Relaxed structures from a DFT study of a neutral Al atom on C's site in H-covered diamond(001)-2×1

They can include metastable forms and reference structures, such as a clean host or a free molecule. Learned potentials proposed many of the starting structures, and made any amorphous part.

A slab (AlC223H32, net moment 1 μB), relaxed in r2SCAN+rVV10 with the first 48 atoms held:
256
Lattice="10.0618 0 0 0 10.0618 0 0 0 25" pbc="T T F"
H 1.184 0 6
H 3.847 0 6
H 6.215 0 6
H 8.878 0 6
H 1.184 2.515 6
H 3.847 2.515 6
H 6.215 2.515 6
H 8.878 2.515 6
H 1.184 5.031 6
H 3.847 5.031 6
H 6.215 5.031 6
H 8.878 5.031 6
H 1.184 7.546 6
H 3.847 7.546 6
H 6.215 7.546 6
H 8.878 7.546 6
C 0.8 0 7.01
C 4.231 0 7.01
C 5.831 0 7.01
C 9.262 0 7.01
C 0.8 2.515 7.01
C 4.231 2.515 7.01
C 5.831 2.515 7.01
C 9.262 2.515 7.01
C 0.8 5.031 7.01
C 4.231 5.031 7.01
C 5.831 5.031 7.01
C 9.262 5.031 7.01
C 0.8 7.546 7.01
C 4.231 7.546 7.01
C 5.831 7.546 7.01
C 9.262 7.546 7.01
C 1.258 1.258 7.785
C 3.773 1.258 7.785
C 6.289 1.258 7.785
C 8.804 1.258 7.785
C 1.258 3.773 7.785
C 3.773 3.773 7.785
C 6.289 3.773 7.785
C 8.804 3.773 7.785
C 1.258 6.289 7.785
C 3.773 6.289 7.785
C 6.289 6.289 7.785
C 8.804 6.289 7.785
C 1.258 8.804 7.785
C 3.773 8.804 7.785
C 6.289 8.804 7.785
C 8.804 8.804 7.785
C 2.516 1.258 8.623
C 7.546 1.258 8.623
C 2.516 3.773 8.623
C 7.546 3.773 8.623
C 2.516 6.289 8.623
C 7.546 6.289 8.623
C 2.516 8.804 8.623
C 7.546 8.804 8.623
C 0 1.258 8.782
C 5.031 1.258 8.781
C 0 3.773 8.782
C 5.031 3.773 8.782
C 0 6.289 8.782
C 5.031 6.289 8.781
C 0 8.804 8.782
C 5.031 8.804 8.782
C 2.516 0 9.546
C 7.546 0 9.546
C 2.516 2.516 9.546
C 7.546 2.516 9.546
C 2.516 5.031 9.546
C 7.546 5.031 9.546
C 2.516 7.546 9.546
C 7.546 7.546 9.546
C 0 0 9.633
C 5.031 0 9.633
C 0 2.516 9.633
C 5.031 2.516 9.633
C 0 5.031 9.633
C 5.031 5.031 9.633
C 0 7.546 9.633
C 5.031 7.546 9.633
C 1.27 0 10.48
C 3.762 0 10.481
C 6.3 0 10.481
C 8.792 0 10.48
C 1.27 2.516 10.48
C 3.762 2.516 10.481
C 6.3 2.516 10.481
C 8.792 2.516 10.481
C 1.27 5.031 10.48
C 3.762 5.031 10.481
C 6.3 5.031 10.481
C 8.792 5.031 10.481
C 1.27 7.546 10.48
C 3.762 7.546 10.481
C 6.3 7.546 10.481
C 8.792 7.546 10.48
C 1.271 1.258 11.369
C 3.761 1.258 11.37
C 6.301 1.258 11.371
C 8.79 1.258 11.37
C 1.271 3.773 11.37
C 3.761 3.773 11.371
C 6.301 3.773 11.371
C 8.79 3.773 11.37
C 1.271 6.288 11.369
C 3.761 6.288 11.37
C 6.301 6.288 11.371
C 8.79 6.288 11.37
C 1.271 8.804 11.369
C 3.761 8.804 11.37
C 6.301 8.804 11.37
C 8.79 8.804 11.369
C 0 1.258 12.255
C 2.517 1.258 12.262
C 5.031 1.259 12.259
C 7.545 1.259 12.263
C 0 3.773 12.256
C 2.517 3.773 12.262
C 5.031 3.773 12.26
C 7.545 3.773 12.263
C 0 6.288 12.255
C 2.517 6.288 12.262
C 5.031 6.288 12.259
C 7.545 6.288 12.263
C -0.001 8.804 12.254
C 2.518 8.804 12.261
C 5.032 8.804 12.258
C 7.545 8.804 12.262
C 2.517 0.001 13.145
C 7.545 0.001 13.146
C 2.517 2.516 13.147
C 7.545 2.517 13.148
C 2.517 5.03 13.147
C 7.545 5.03 13.148
C -0.001 7.548 13.147
C 2.517 7.546 13.145
C 7.545 7.545 13.146
C -0.001 10.061 13.147
C 5.032 0.001 13.153
C -0.001 2.516 13.15
C 5.031 2.516 13.156
C -0.001 5.031 13.15
C 5.031 5.03 13.156
C 5.032 7.546 13.153
C 3.762 0.001 14.039
C 6.302 0.002 14.041
C 8.79 -0.001 14.035
C 1.272 2.515 14.036
C 3.76 2.517 14.043
C 6.301 2.518 14.046
C 8.789 2.515 14.037
C 1.272 5.031 14.036
C 3.76 5.029 14.043
C 6.301 5.029 14.046
C 8.789 5.031 14.037
C 1.271 7.548 14.032
C 3.762 7.545 14.039
C 6.302 7.545 14.041
C 8.79 7.547 14.035
C 1.271 10.06 14.032
C 1.269 1.253 14.919
C 3.762 1.262 14.933
C 6.302 1.262 14.935
C 8.791 1.255 14.923
C 1.272 3.773 14.926
C 3.76 3.773 14.939
C 6.298 3.773 14.942
C 8.789 3.773 14.926
C 1.269 6.293 14.919
C 3.762 6.285 14.933
C 6.302 6.284 14.935
C 8.791 6.291 14.923
C 1.271 8.804 14.922
C 3.762 8.804 14.927
C 6.304 8.804 14.927
C 8.791 8.804 14.925
C 0 1.256 15.76
C 5.034 1.265 15.781
C -0.001 3.773 15.762
C 5.024 3.773 15.792
C 0 6.291 15.76
C 5.034 6.281 15.781
C 0.001 8.804 15.762
C 5.034 8.804 15.762
C 2.508 1.249 15.857
C 7.552 1.256 15.87
C 2.515 3.773 15.872
C 7.548 3.773 15.876
C 2.508 6.298 15.857
C 7.552 6.29 15.87
C 2.515 8.804 15.866
C 7.549 8.804 15.872
C 0.001 -0.001 16.613
C 5.035 0.001 16.617
C 0 2.513 16.61
C 0 5.034 16.61
C 0.001 7.547 16.613
C 5.035 7.546 16.617
C 5.023 2.541 16.671
C 5.023 5.005 16.671
C 2.505 2.498 16.791
C 7.554 2.505 16.794
C 2.505 5.048 16.791
C 7.554 5.042 16.794
C 2.514 7.55 16.794
C 7.55 7.547 16.797
C 2.514 10.059 16.794
C 7.55 10.061 16.797
C 8.896 0 17.606
C 3.81 2.445 17.583
C 1.167 2.51 17.596
C 6.233 2.523 17.641
C 8.899 2.513 17.604
C 1.167 5.036 17.596
C 6.233 5.023 17.641
C 8.899 5.033 17.604
C 3.81 5.102 17.583
C 1.169 7.548 17.605
C 6.203 7.549 17.607
C 8.896 7.547 17.606
C 3.864 7.562 17.597
C 3.864 10.046 17.597
C 1.169 10.061 17.605
C 6.203 10.06 17.607
C 4.222 1.231 18.431
C 5.855 1.249 18.425
C 0.814 1.258 18.414
C 9.254 1.257 18.416
C 0.823 3.773 18.402
C 9.27 3.773 18.411
C 0.814 6.289 18.414
C 4.222 6.316 18.431
C 5.855 6.297 18.425
C 9.254 6.289 18.416
C 0.813 8.804 18.416
C 4.222 8.804 18.414
C 5.846 8.804 18.416
C 9.252 8.804 18.416
C 6.135 3.773 18.533
Al 4.224 3.773 19.056
H 6.912 3.773 19.297
H 3.791 1.172 19.438
H 6.275 1.228 19.436
H 1.247 1.264 19.42
H 8.824 1.259 19.423
H 1.251 3.773 19.408
H 8.872 3.773 19.427
H 1.247 6.283 19.42
H 6.275 6.318 19.436
H 8.824 6.288 19.423
H 3.791 6.374 19.438
H 1.243 8.804 19.423
H 3.785 8.804 19.418
H 6.273 8.804 19.424
H 8.823 8.804 19.423
H 3.5 3.773 20.473

A slab (AlC223H32, net moment 1 μB), relaxed in r2SCAN+rVV10 with the first 48 atoms held:
256
Lattice="10.0618 0 0 0 10.0618 0 0 0 25" pbc="T T F"
H 1.184 0 6
H 3.847 0 6
H 6.215 0 6
H 8.878 0 6
H 1.184 2.515 6
H 3.847 2.515 6
H 6.215 2.515 6
H 8.878 2.515 6
H 1.184 5.031 6
H 3.847 5.031 6
H 6.215 5.031 6
H 8.878 5.031 6
H 1.184 7.546 6
H 3.847 7.546 6
H 6.215 7.546 6
H 8.878 7.546 6
C 0.8 0 7.01
C 4.231 0 7.01
C 5.831 0 7.01
C 9.262 0 7.01
C 0.8 2.515 7.01
C 4.231 2.515 7.01
C 5.831 2.515 7.01
C 9.262 2.515 7.01
C 0.8 5.031 7.01
C 4.231 5.031 7.01
C 5.831 5.031 7.01
C 9.262 5.031 7.01
C 0.8 7.546 7.01
C 4.231 7.546 7.01
C 5.831 7.546 7.01
C 9.262 7.546 7.01
C 1.258 1.258 7.785
C 3.773 1.258 7.785
C 6.289 1.258 7.785
C 8.804 1.258 7.785
C 1.258 3.773 7.785
C 3.773 3.773 7.785
C 6.289 3.773 7.785
C 8.804 3.773 7.785
C 1.258 6.289 7.785
C 3.773 6.289 7.785
C 6.289 6.289 7.785
C 8.804 6.289 7.785
C 1.258 8.804 7.785
C 3.773 8.804 7.785
C 6.289 8.804 7.785
C 8.804 8.804 7.785
C 2.516 1.258 8.624
C 7.546 1.258 8.623
C 2.516 3.773 8.624
C 7.546 3.773 8.623
C 2.516 6.289 8.624
C 7.546 6.289 8.623
C 2.516 8.804 8.624
C 7.546 8.804 8.623
C 0 1.258 8.781
C 5.031 1.258 8.782
C 0 3.773 8.781
C 5.031 3.773 8.782
C 0 6.289 8.782
C 5.031 6.289 8.782
C 0 8.804 8.782
C 5.031 8.804 8.782
C 2.516 0 9.547
C 7.546 0 9.546
C 2.516 2.515 9.546
C 7.546 2.515 9.546
C 2.516 5.031 9.547
C 7.546 5.031 9.546
C 2.516 7.546 9.547
C 7.546 7.546 9.546
C 0 0 9.633
C 5.031 0 9.633
C 0 2.515 9.633
C 5.031 2.515 9.633
C 0 5.031 9.633
C 5.031 5.031 9.633
C 0.001 7.546 9.633
C 5.031 7.546 9.633
C 1.27 0 10.481
C 3.762 0 10.482
C 6.299 0 10.481
C 8.792 0 10.48
C 1.27 2.515 10.481
C 3.762 2.515 10.481
C 6.299 2.515 10.481
C 8.792 2.515 10.48
C 1.27 5.031 10.481
C 3.762 5.031 10.482
C 6.299 5.031 10.481
C 8.792 5.031 10.48
C 1.271 7.546 10.481
C 3.762 7.546 10.482
C 6.299 7.546 10.481
C 8.792 7.546 10.479
C 1.271 1.258 11.37
C 3.76 1.258 11.371
C 6.3 1.258 11.37
C 8.791 1.258 11.368
C 1.271 3.773 11.37
C 3.76 3.773 11.371
C 6.3 3.773 11.37
C 8.791 3.773 11.368
C 1.272 6.289 11.37
C 3.761 6.288 11.371
C 6.301 6.289 11.37
C 8.791 6.289 11.368
C 1.272 8.804 11.37
C 3.761 8.804 11.371
C 6.301 8.804 11.37
C 8.791 8.804 11.368
C 0 1.258 12.255
C 2.516 1.258 12.264
C 5.03 1.259 12.26
C 7.545 1.258 12.261
C 0 3.773 12.255
C 2.516 3.773 12.264
C 5.03 3.772 12.26
C 7.545 3.773 12.261
C 0.001 6.289 12.255
C 2.518 6.288 12.264
C 5.03 6.288 12.259
C 7.546 6.289 12.26
C 0.001 8.803 12.255
C 2.518 8.804 12.264
C 5.03 8.805 12.259
C 7.546 8.804 12.26
C 2.516 0.001 13.148
C 7.546 0.001 13.142
C 2.515 2.515 13.149
C 7.544 2.515 13.145
C 10.06 2.515 13.149
C -0.001 5.033 13.147
C 2.516 5.03 13.148
C 7.546 5.03 13.142
C 2.52 7.546 13.15
C 7.548 7.546 13.143
C -0.001 10.06 13.147
C 5.03 0.002 13.155
C 5.028 2.515 13.157
C 5.03 5.029 13.155
C 0.004 7.546 13.15
C 5.032 7.546 13.154
C 3.759 0.004 14.046
C 6.302 0.001 14.038
C 1.27 2.515 14.038
C 6.298 2.515 14.046
C 8.787 2.515 14.036
C 1.268 5.033 14.034
C 3.759 5.027 14.046
C 6.302 5.03 14.038
C 8.789 5.032 14.032
C 1.279 7.546 14.042
C 3.763 7.546 14.045
C 6.305 7.546 14.037
C 8.795 7.546 14.033
C 1.268 10.06 14.034
C 8.789 10.061 14.032
C 3.758 2.515 14.05
C 1.261 1.248 14.918
C 3.754 1.261 14.943
C 6.302 1.256 14.931
C 8.784 1.255 14.921
C 1.261 3.783 14.918
C 3.754 3.77 14.943
C 6.302 3.775 14.931
C 8.784 3.776 14.921
C 1.278 6.285 14.93
C 3.766 6.283 14.935
C 6.309 6.285 14.923
C 8.797 6.29 14.92
C 1.278 8.807 14.93
C 3.766 8.81 14.935
C 6.309 8.808 14.923
C 8.797 8.803 14.92
C 5.02 1.262 15.799
C 10.05 1.254 15.758
C 5.02 3.769 15.799
C 10.05 3.777 15.758
C 0.006 6.289 15.762
C 5.043 6.28 15.766
C 0.006 8.804 15.762
C 5.043 8.812 15.766
C 2.498 1.256 15.875
C 7.542 1.256 15.873
C 2.498 3.775 15.875
C 7.542 3.775 15.873
C 2.525 6.283 15.883
C 7.559 6.29 15.86
C 2.525 8.81 15.883
C 7.559 8.802 15.86
C 5.046 0.004 16.649
C 5.097 2.515 16.608
C 10.017 2.515 16.601
C 0.002 5.033 16.613
C 5.046 5.027 16.649
C 0.01 7.546 16.614
C 5.052 7.546 16.591
C 0.002 10.06 16.613
C 2.401 2.515 16.726
C 2.527 0.007 16.83
C 7.535 2.515 16.8
C 2.527 5.024 16.83
C 7.559 5.042 16.788
C 2.528 7.546 16.794
C 7.562 7.546 16.782
C 7.559 10.051 16.788
C 1.167 0.001 17.612
C 1.104 2.515 17.576
C 8.866 2.515 17.607
C 1.167 5.03 17.612
C 6.241 5.047 17.608
C 8.895 5.036 17.6
C 1.178 7.546 17.61
C 3.889 7.546 17.566
C 6.226 7.546 17.584
C 8.902 7.546 17.6
C 6.241 10.046 17.608
C 8.895 10.056 17.6
C 6.176 2.515 17.652
C 3.911 5.076 17.679
C 3.911 10.017 17.679
Al 3.631 2.515 18.2
C 0.787 1.261 18.408
C 9.233 1.254 18.412
C 0.787 3.77 18.408
C 9.233 3.777 18.412
C 0.812 6.288 18.421
C 5.873 6.315 18.403
C 9.251 6.291 18.414
C 4.24 6.356 18.389
C 4.24 8.737 18.389
C 0.812 8.805 18.421
C 5.873 8.778 18.403
C 9.251 8.802 18.414
C 5.937 1.206 18.475
C 5.937 3.825 18.475
C 4.398 0.954 18.79
C 4.398 4.077 18.789
H 6.517 1.219 19.404
H 8.809 1.247 19.42
H 1.221 1.284 19.415
H 1.221 3.747 19.415
H 6.517 3.812 19.404
H 8.809 3.784 19.42
H 1.24 6.287 19.429
H 6.295 6.328 19.413
H 8.816 6.292 19.418
H 3.807 6.405 19.392
H 3.807 8.687 19.392
H 1.24 8.806 19.429
H 6.295 8.764 19.413
H 8.816 8.8 19.418
H 4.272 0.526 19.78
H 4.272 4.505 19.779

A slab (AlC223H32, net moment 1 μB), relaxed in r2SCAN+rVV10 with the first 48 atoms held:
256
Lattice="10.0618 0 0 0 10.0618 0 0 0 25" pbc="T T F"
H 1.184 0 6
H 3.847 0 6
H 6.215 0 6
H 8.878 0 6
H 1.184 2.515 6
H 3.847 2.515 6
H 6.215 2.515 6
H 8.878 2.515 6
H 1.184 5.031 6
H 3.847 5.031 6
H 6.215 5.031 6
H 8.878 5.031 6
H 1.184 7.546 6
H 3.847 7.546 6
H 6.215 7.546 6
H 8.878 7.546 6
C 0.8 0 7.01
C 4.231 0 7.01
C 5.831 0 7.01
C 9.262 0 7.01
C 0.8 2.515 7.01
C 4.231 2.515 7.01
C 5.831 2.515 7.01
C 9.262 2.515 7.01
C 0.8 5.031 7.01
C 4.231 5.031 7.01
C 5.831 5.031 7.01
C 9.262 5.031 7.01
C 0.8 7.546 7.01
C 4.231 7.546 7.01
C 5.831 7.546 7.01
C 9.262 7.546 7.01
C 1.258 1.258 7.785
C 3.773 1.258 7.785
C 6.289 1.258 7.785
C 8.804 1.258 7.785
C 1.258 3.773 7.785
C 3.773 3.773 7.785
C 6.289 3.773 7.785
C 8.804 3.773 7.785
C 1.258 6.289 7.785
C 3.773 6.289 7.785
C 6.289 6.289 7.785
C 8.804 6.289 7.785
C 1.258 8.804 7.785
C 3.773 8.804 7.785
C 6.289 8.804 7.785
C 8.804 8.804 7.785
C 2.515 1.258 8.623
C 7.546 1.258 8.624
C 2.515 3.773 8.623
C 7.546 3.773 8.624
C 2.515 6.289 8.623
C 7.546 6.289 8.623
C 2.515 8.804 8.623
C 7.546 8.804 8.623
C 0 1.258 8.782
C 5.031 1.258 8.782
C 0 3.773 8.782
C 5.031 3.773 8.782
C 0 6.289 8.782
C 5.031 6.289 8.782
C 0 8.804 8.782
C 5.031 8.804 8.782
C 2.515 0 9.546
C 7.546 0 9.546
C 2.515 2.515 9.547
C 7.546 2.515 9.547
C 2.515 5.031 9.546
C 7.546 5.031 9.546
C 2.515 7.546 9.546
C 7.546 7.546 9.544
C 0 0 9.633
C 5.031 0 9.633
C 0 2.515 9.634
C 5.031 2.515 9.634
C 0 5.031 9.633
C 5.031 5.031 9.633
C 0 7.546 9.633
C 5.031 7.546 9.633
C 1.27 0 10.481
C 3.761 0 10.481
C 6.301 0 10.481
C 8.792 0 10.481
C 1.27 2.515 10.481
C 3.761 2.515 10.481
C 6.301 2.515 10.481
C 8.792 2.515 10.481
C 1.27 5.031 10.481
C 3.761 5.031 10.481
C 6.301 5.031 10.481
C 8.792 5.031 10.481
C 1.27 7.546 10.48
C 3.761 7.546 10.48
C 6.302 7.546 10.479
C 8.791 7.546 10.479
C 1.271 1.258 11.371
C 3.76 1.258 11.371
C 6.302 1.258 11.371
C 8.791 1.258 11.371
C 1.271 3.773 11.371
C 3.76 3.773 11.371
C 6.302 3.773 11.371
C 8.791 3.773 11.371
C 1.271 6.29 11.37
C 3.76 6.29 11.37
C 6.303 6.29 11.369
C 8.79 6.29 11.369
C 1.271 8.803 11.37
C 3.76 8.803 11.37
C 6.303 8.803 11.369
C 8.79 8.803 11.369
C 0 1.257 12.256
C 2.515 1.257 12.263
C 5.031 1.257 12.256
C 7.546 1.259 12.265
C 0 3.774 12.256
C 2.515 3.774 12.263
C 5.031 3.774 12.256
C 7.546 3.772 12.265
C 2.515 6.291 12.263
C 5.032 6.292 12.254
C 7.546 6.288 12.263
C 10.06 6.292 12.254
C 2.515 8.802 12.264
C 5.032 8.801 12.254
C 7.546 8.804 12.263
C 10.06 8.801 12.254
C 7.546 0.002 13.15
C 2.515 5.032 13.148
C 5.035 5.037 13.145
C 7.546 5.029 13.15
C 10.058 5.037 13.145
C 7.546 7.546 13.146
C 2.515 10.06 13.148
C 5.035 10.056 13.145
C 10.058 10.056 13.145
C 0 2.515 13.153
C 2.515 2.515 13.15
C 5.031 2.515 13.153
C 7.546 2.515 13.152
C 0.001 7.546 13.153
C 2.515 7.546 13.155
C 5.03 7.546 13.153
C 6.299 0 14.04
C 8.794 0 14.04
C 1.269 2.515 14.039
C 3.762 2.515 14.039
C 6.298 2.515 14.044
C 8.795 2.515 14.044
C 1.257 5.042 14.027
C 3.774 5.042 14.027
C 6.299 5.03 14.04
C 8.794 5.03 14.04
C 1.273 7.546 14.05
C 3.758 7.546 14.05
C 6.298 7.546 14.036
C 8.795 7.546 14.036
C 1.257 10.051 14.027
C 3.774 10.051 14.027
C 1.263 1.242 14.923
C 3.768 1.242 14.923
C 6.297 1.259 14.935
C 8.796 1.259 14.935
C 1.263 3.789 14.923
C 3.768 3.789 14.923
C 6.297 3.772 14.935
C 8.796 3.772 14.935
C 1.269 6.285 14.942
C 3.762 6.285 14.942
C 6.299 6.29 14.924
C 8.794 6.29 14.924
C 1.269 8.808 14.942
C 3.762 8.808 14.942
C 6.299 8.803 14.924
C 8.794 8.803 14.924
C 2.515 1.141 15.756
C -0.001 1.262 15.801
C 5.032 1.262 15.801
C -0.001 3.769 15.801
C 5.032 3.769 15.801
C 2.515 3.89 15.756
C 5.033 6.286 15.778
C 10.059 6.286 15.778
C 5.033 8.807 15.778
C 10.059 8.807 15.778
C 7.546 1.254 15.861
C 7.546 3.777 15.861
C 2.515 6.292 15.899
C 7.546 6.295 15.853
C 2.515 8.801 15.9
C 7.546 8.798 15.853
C 5.045 0.004 16.641
C 10.048 0.004 16.641
C 5.045 5.027 16.641
C 10.048 5.027 16.641
C 5.035 7.546 16.623
C 10.058 7.546 16.623
C 5.068 2.515 16.697
C 10.025 2.515 16.697
C 7.546 2.515 16.778
C 7.546 5.053 16.77
C 2.515 7.546 16.832
C 7.546 7.546 16.78
C 7.546 10.04 16.77
C 2.515 0.021 16.856
C 2.515 5.01 16.856
Al 2.515 2.515 17.052
C 6.286 2.515 17.619
C 8.807 2.515 17.619
C 6.245 5.048 17.597
C 8.848 5.048 17.597
C 1.153 7.546 17.627
C 3.878 7.546 17.627
C 6.214 7.546 17.599
C 8.879 7.546 17.599
C 6.245 10.045 17.597
C 8.848 10.045 17.597
C 1.117 0.016 17.67
C 3.914 0.016 17.67
C 1.117 5.015 17.67
C 3.914 5.015 17.67
C 0.945 2.516 17.884
C 4.086 2.516 17.884
C 5.998 1.224 18.442
C 9.095 1.224 18.442
C 5.998 3.807 18.442
C 9.095 3.807 18.442
C 0.778 6.295 18.44
C 4.253 6.295 18.44
C 5.879 6.298 18.415
C 9.214 6.298 18.415
C 0.778 8.798 18.44
C 4.253 8.798 18.44
C 5.879 8.795 18.415
C 9.214 8.795 18.415
C 0.619 1.23 18.563
C 4.412 1.23 18.563
C 0.619 3.801 18.563
C 4.412 3.801 18.563
H 6.507 1.199 19.408
H 8.586 1.199 19.408
H 6.507 3.832 19.408
H 8.586 3.832 19.408
H 6.322 6.304 19.416
H 8.771 6.304 19.416
H 6.322 8.789 19.416
H 8.771 8.789 19.416
H 1.19 6.307 19.454
H 3.841 6.307 19.454
H 1.19 8.786 19.454
H 3.841 8.786 19.454
H 0.995 1.162 19.589
H 4.036 1.162 19.589
H 0.995 3.869 19.589
H 4.036 3.869 19.589

A slab (AlC223H32, net moment 1 μB), relaxed in r2SCAN+rVV10 with the first 48 atoms held:
256
Lattice="10.0618 0 0 0 10.0618 0 0 0 25" pbc="T T F"
H 1.184 0 6
H 3.847 0 6
H 6.215 0 6
H 8.878 0 6
H 1.184 2.515 6
H 3.847 2.515 6
H 6.215 2.515 6
H 8.878 2.515 6
H 1.184 5.031 6
H 3.847 5.031 6
H 6.215 5.031 6
H 8.878 5.031 6
H 1.184 7.546 6
H 3.847 7.546 6
H 6.215 7.546 6
H 8.878 7.546 6
C 0.8 0 7.01
C 4.231 0 7.01
C 5.831 0 7.01
C 9.262 0 7.01
C 0.8 2.515 7.01
C 4.231 2.515 7.01
C 5.831 2.515 7.01
C 9.262 2.515 7.01
C 0.8 5.031 7.01
C 4.231 5.031 7.01
C 5.831 5.031 7.01
C 9.262 5.031 7.01
C 0.8 7.546 7.01
C 4.231 7.546 7.01
C 5.831 7.546 7.01
C 9.262 7.546 7.01
C 1.258 1.258 7.785
C 3.773 1.258 7.785
C 6.289 1.258 7.785
C 8.804 1.258 7.785
C 1.258 3.773 7.785
C 3.773 3.773 7.785
C 6.289 3.773 7.785
C 8.804 3.773 7.785
C 1.258 6.289 7.785
C 3.773 6.289 7.785
C 6.289 6.289 7.785
C 8.804 6.289 7.785
C 1.258 8.804 7.785
C 3.773 8.804 7.785
C 6.289 8.804 7.785
C 8.804 8.804 7.785
C 2.516 1.258 8.624
C 7.546 1.258 8.624
C 2.516 3.773 8.624
C 7.546 3.773 8.624
C 2.516 6.288 8.623
C 7.546 6.288 8.623
C 2.516 8.804 8.623
C 7.546 8.804 8.623
C 0 1.258 8.782
C 5.031 1.258 8.782
C 0 3.773 8.782
C 5.031 3.773 8.782
C 0 6.288 8.781
C 5.031 6.288 8.781
C 0 8.804 8.781
C 5.031 8.804 8.781
C 2.516 0 9.547
C 7.546 0 9.547
C 2.516 2.515 9.547
C 7.546 2.515 9.547
C 2.516 5.031 9.547
C 7.546 5.031 9.547
C 2.515 7.546 9.545
C 7.547 7.546 9.545
C 0 0.001 9.633
C 5.031 0 9.633
C 0 2.515 9.634
C 5.031 2.515 9.634
C 0 5.03 9.633
C 5.031 5.031 9.633
C 0 7.546 9.631
C 5.031 7.546 9.632
C 1.269 0 10.481
C 3.762 0 10.481
C 6.3 0 10.481
C 8.793 0 10.481
C 1.269 2.515 10.482
C 3.762 2.515 10.483
C 6.3 2.515 10.483
C 8.792 2.515 10.482
C 1.269 5.03 10.481
C 3.762 5.031 10.481
C 6.3 5.031 10.481
C 8.793 5.03 10.481
C 1.268 7.546 10.478
C 3.762 7.546 10.479
C 6.3 7.546 10.479
C 8.794 7.546 10.478
C 1.271 1.259 11.372
C 3.761 1.258 11.372
C 6.301 1.258 11.372
C 8.791 1.259 11.372
C 1.271 3.772 11.372
C 3.761 3.773 11.372
C 6.301 3.773 11.372
C 8.791 3.772 11.372
C 1.27 6.29 11.367
C 3.76 6.29 11.369
C 6.302 6.29 11.369
C 8.792 6.29 11.367
C 1.27 8.803 11.367
C 3.76 8.803 11.369
C 6.302 8.803 11.369
C 8.792 8.803 11.367
C 0 1.258 12.259
C 2.517 1.257 12.264
C 5.031 1.258 12.262
C 7.545 1.257 12.264
C 0 3.773 12.259
C 2.517 3.774 12.264
C 5.031 3.773 12.262
C 7.545 3.774 12.264
C 0 6.289 12.256
C 2.513 6.291 12.258
C 5.031 6.29 12.257
C 7.548 6.291 12.258
C 0 8.804 12.256
C 2.513 8.802 12.258
C 5.031 8.803 12.257
C 7.549 8.802 12.258
C 2.513 5.038 13.141
C 7.549 5.038 13.141
C 2.515 7.546 13.144
C 7.547 7.546 13.144
C 2.513 10.055 13.141
C 7.549 10.055 13.141
C 0 -0.001 13.152
C 0 2.515 13.154
C 2.521 2.515 13.153
C 5.031 2.515 13.162
C 7.541 2.515 13.153
C 0 5.032 13.152
C 5.031 5.034 13.153
C 0 7.546 13.15
C 5.031 7.546 13.153
C 5.031 10.059 13.153
C 1.276 2.515 14.041
C 8.786 2.515 14.041
C 1.273 5.034 14.037
C 3.748 5.041 14.032
C 6.313 5.041 14.032
C 8.789 5.034 14.037
C 1.272 7.546 14.036
C 3.758 7.546 14.04
C 6.304 7.546 14.04
C 8.79 7.546 14.036
C 1.273 10.059 14.037
C 3.748 10.052 14.032
C 6.314 10.052 14.032
C 8.789 10.059 14.037
C 3.767 2.515 14.054
C 6.295 2.515 14.054
C 3.76 1.237 14.932
C 6.302 1.237 14.932
C 1.274 1.255 14.927
C 8.788 1.255 14.927
C 1.274 3.776 14.927
C 3.76 3.794 14.932
C 6.302 3.794 14.932
C 8.788 3.776 14.927
C 1.271 6.291 14.926
C 3.758 6.293 14.932
C 6.304 6.293 14.932
C 8.791 6.291 14.926
C 1.271 8.802 14.926
C 3.758 8.8 14.932
C 6.304 8.8 14.932
C 8.791 8.802 14.926
C 5.031 1.119 15.728
C 5.031 3.912 15.729
C 0 1.253 15.757
C 0 3.778 15.757
C 0 6.291 15.763
C 5.031 6.313 15.782
C 0 8.802 15.763
C 5.031 8.779 15.782
C 2.515 1.251 15.883
C 7.547 1.251 15.883
C 2.515 3.78 15.883
C 7.547 3.78 15.883
C 2.513 6.293 15.874
C 7.549 6.293 15.874
C 2.513 8.8 15.874
C 7.549 8.8 15.874
C 0 2.516 16.594
C 0 5.034 16.612
C 5.031 5.071 16.63
C 0 7.546 16.617
C 5.031 7.546 16.622
C 5.031 10.022 16.629
C 0 10.059 16.612
C 2.467 2.516 16.82
C 7.595 2.516 16.821
C 2.509 5.041 16.801
C 7.553 5.041 16.801
C 2.513 7.546 16.803
C 7.549 7.546 16.803
C 2.509 10.052 16.801
C 7.553 10.052 16.801
Al 5.032 2.514 16.883
C 1.131 2.516 17.579
C 8.931 2.516 17.578
C 1.165 5.034 17.605
C 3.844 5.04 17.631
C 6.218 5.04 17.631
C 8.897 5.034 17.605
C 1.167 7.546 17.611
C 3.862 7.547 17.614
C 6.2 7.547 17.614
C 8.894 7.546 17.61
C 1.165 10.059 17.605
C 3.844 10.053 17.63
C 6.218 10.053 17.631
C 8.897 10.059 17.605
C 3.507 2.516 17.971
C 6.555 2.516 17.972
C 0.805 1.26 18.404
C 9.257 1.26 18.404
C 0.805 3.771 18.404
C 9.257 3.771 18.404
C 0.811 6.288 18.42
C 4.216 6.297 18.434
C 5.846 6.297 18.434
C 9.251 6.288 18.42
C 0.811 8.805 18.42
C 4.216 8.796 18.434
C 5.846 8.796 18.434
C 9.251 8.805 18.42
C 4.076 1.241 18.495
C 5.986 1.241 18.495
C 4.077 3.791 18.495
C 5.985 3.791 18.496
H 1.247 1.282 19.405
H 8.815 1.282 19.405
H 1.247 3.749 19.405
H 8.815 3.749 19.405
H 1.242 6.285 19.426
H 3.789 6.313 19.442
H 6.273 6.313 19.442
H 8.82 6.285 19.426
H 1.242 8.808 19.426
H 3.789 8.78 19.442
H 6.272 8.78 19.442
H 8.82 8.808 19.426
H 3.922 1.073 19.567
H 6.14 1.073 19.567
H 3.921 3.958 19.567
H 6.141 3.959 19.567
